Q: What does PBEsol give for Y2AlGe3 in Pnma?
A: The formation energy per atom is -0.72 eV/atom.

Q: What does r2SCAN give for Mg2PN3 in Cc?
A: The formation energy per atom is -1.04 eV/atom.